{"compound": "the gas-phase protolysis Mo(NH2)3Cl2 + NH3 → Mo(NH2)4Cl + HCl", "method": "ωB97X-D3(BJ)", "Mo-N distance (new bond in the first product) [Å]": 1.93, "Mo-N Mayer bond order (new bond in the first product)": 1.16, "Hirshfeld charge on the Mo in the first product [e]": 0.79, "H-Cl distance (new bond in the second product) [Å]": 1.28, "H-Cl Mayer bond order (new bond in the second product)": 0.99}
{"compound": "product complex of the gas-phase ligand exchange Mo((CH3)3CN)2(N(CH3)2)2 + AlH3 → MoH((CH3)3CN)2(N(CH3)2) + AlH2(N(CH3)2)", "system": "singlet", "method": "ωB97X-D3(BJ)", "Mo-N distance (bond that the reaction breaks) [Å]": 2.24, "Mo-N Mayer bond order (bond that the reaction breaks)": 0.50, "Al-H distance (bond that the reaction breaks) [Å]": 4.05, "Al-H Mayer bond order (bond that the reaction breaks)": 0.00, "Mo-H distance (bond that the reaction forms) [Å]": 1.71, "Mo-H Mayer bond order (bond that the reaction forms)": 0.84}
{"compound": "gas-phase ligand exchange Mo((CH3)3CN)2Cl2 + SiH3N(CH3)2 → Mo((CH3)3CN)2(N(CH3)2)Cl + SiH3Cl", "method": "ωB97X-D3(BJ)", "Mo-N distance (new bond in the first product) [Å]": 1.93, "Mo-N Mayer bond order (new bond in the first product)": 0.91, "Hirshfeld charge on the Mo in the first product [e]": 0.72, "Si-Cl distance (new bond in the second product) [Å]": 2.05, "Si-Cl Mayer bond order (new bond in the second product)": 1.13, "Hirshfeld charge on the Si in the second product [e]": 0.34}